Simulation summary

[DFT-PBEsol] monoclinic Ca4 Cd1 Se6 Sr1 in C2/m, -2.4% biaxial strain in the (010) plane: calculated minimum vertical band gap = 1.940 eV
[hybrid DFT (HSE06)] hexagonal Ge1 Mg1 S2 in P6_3mc: calculated Eg = 2.02 eV
[r2SCAN+D3(BJ)] monoclinic Cd1 Hg3 O4 in Pm, +2% biaxial strain in the (010) plane (remark: without LO-TO splitting): highest Γ-point phonon frequency = 570 cm^-1
[hybrid DFT (HSE06)] orthorhombic Ag3 Au1 La2 in Pmm2: electronic density of states near the Fermi level (within about 0.2 eV) = 0.630 states/eV per atom
[r2SCAN+SOC] tetragonal In3 P2 Sb1 in P-4m2: formation enthalpy = -0.29 eV atom⁻¹
[DD-r2SCANH] ZnAl2O4 spinel in Fd-3m: calculated Eg = 7.77 eV
[DFT (LDA)] monoclinic Ge1 S1 Se1 in P2/m, on the lattice of SiSeS: lowest Γ-point phonon frequency excluding acoustic modes (imaginary reported as negative) = 88.99 cm^-1
[DFT (LDA)] 1T-TiTe2 in P-3m1, +4.5% shear strain between [1-100] and [0001]: electronic density of states near the Fermi level (within about 0.2 eV) = 0.513 states/eV per atom, Fermi velocity averaged over the Fermi surface = 3.936 10⁵ m/s
[optPBE-vdW] CrB-type yttrium monosilicide in Cmcm, -1.5% uniaxial strain along [010]: cell volume per atom = 21.6 A^3/atom
[hybrid DFT (HSE06)] Ag2ZrF6 in P-31m: cell volume per atom = 16.4 A^3/atom
[DFT-PBEsol] monoclinic lithium triniobate in C2/c (remark: without LO-TO splitting): highest Γ-point phonon frequency = 877 cm^-1
[DFT (r2SCAN)] AgBi2AsS2 in I-4m2, at 1 GPa: cell volume per atom = 27.4 A^3/atom
[DFT (r2SCAN)] rhombohedral Cd2 Mg2 Se1 Te3 in R3m: cell volume per atom = 32.7 A^3/atom
[hybrid DFT (HSE06)] hexagonal Ir3 Mo1 in P6_3/mmc, -0.75% biaxial strain in the (0001) plane (remark: without LO-TO splitting): highest Γ-point phonon frequency = 219 cm^-1
[rVV10] trigonal Pd3 S3 Se2 Te1 in P3m1 (remark: without LO-TO splitting): highest Γ-point phonon frequency = 257 cm^-1
[DFT-PBEsol] hexagonal Al3 Co1 Si2 Y3 in P-62m: electronic density of states near the Fermi level (within about 0.2 eV) = 0.277 states/eV per atom, Voigt–Reuss–Hill shear modulus = 78.07 GPa, isotropic Young's modulus in the Voigt–Reuss–Hill (VRH) scheme = 186.8 GPa, c11 = 182.1 GPa, c12 = 48.57 GPa, c13 = 67.98 GPa
[MACE-MPA-0 (machine-learned potential)] tetragonal Ga2 La1 Ni2 in I4/mmm: lowest Γ-point phonon frequency excluding acoustic modes (imaginary reported as negative) = 53.08 cm^-1
[DFT (r2SCAN)] orthorhombic Au1 Ca1 P1 in Cmcm: ω_max(Γ) of the simulation cell = 326.4 cm^-1
[PET-MAD-S 1.6 (machine-learned potential)] orthorhombic Cl6 Cu2 Ra1 in Immm, on the lattice of RaAg2Cl6: lowest Γ-point phonon frequency excluding acoustic modes (imaginary reported as negative) = -81.13 cm^-1
[MVS] GeSi3 in P-4m2: calculated minimum vertical band gap = 1.024 eV
[DFT (r2SCAN)] orthorhombic C1 Si7 in Pmm2, +2.4% uniaxial strain along [010], other dimensions held: mean distance to the closest neighbouring atom = 2.155 Å, smallest first-neighbour distance of silicon = 1.956 Å, distance from silicon to the furthest atom in its first coordination sphere = 2.447 Å
[r2SCAN+rVV10] HfZrPtSe6 in P3m1, -1% biaxial strain in the (0001) plane: cell volume per atom = 23.8 A^3/atom
[PET-MAD-S 1.6 (machine-learned potential)] rhombohedral As2 Ba1 O11 Ta2 in R-3m, +1.2% biaxial strain in the (11-20) plane: strain energy per atom = 2.058 meV per atom, half-trace of the in-plane stress tensor (compression negative) = 1.727 GPa
[hybrid DFT (HSE06)] orthorhombic B2 Mn3 Pt1 in Fmm2: net spin moment = 1.94 μB/atom
[GFN1-xTB (tight binding)] tetragonal platinous sulfide in P4_2/mmc, -1.5% uniaxial strain along [100]: lowest Γ-point phonon frequency excluding acoustic modes (imaginary reported as negative) = 75.43 cm^-1
[DFT-PBEsol] WO2 in Fm-3m: lowest Γ-point phonon frequency excluding acoustic modes (imaginary reported as negative) = -180.1 cm^-1
[PET-OMat-S (machine-learned potential)] tetragonal Ge2 Ti2 V1 Zr1 in P-4m2, -1.5% biaxial strain in the (001) plane: strain energy per atom = 5.660 meV per atom, half-trace of the in-plane stress tensor (compression negative) = -3.652 GPa
[DFT (r2SCAN)] monoclinic As1 Bi1 P1 Sb1 Ti4 in P2/m, +1.5% biaxial strain in the (001) plane (remark: without LO-TO splitting): highest Γ-point phonon frequency = 426 cm^-1
[mBJ] cubic Au4 Cs3 K1 in Pm-3m: calculated minimum vertical band gap = 2.193 eV
[r2SCAN+D3(BJ)] hexagonal In1 Mg6 Sn1 in P-6m2: cell volume per atom = 21.5 A^3/atom
[DFT-PBEsol] orthorhombic C2 N2 Nb1 Ti3 in Cmmm: lowest Γ-point phonon frequency excluding acoustic modes (imaginary reported as negative) = 138.3 cm^-1, electron-phonon coupling parameter = 0.614, average distance an electron travels between collisions at 300 K = 4.835 nm
[optPBE-vdW] rhombohedral F6 Hg1 Na3 in R3, at 16 GPa (remark: doubtful: the average over energy may be far from the value at the Fermi level itself, and can even change the other way): electronic density of states near the Fermi level (within about 0.2 eV) = 0.921 states/eV per atom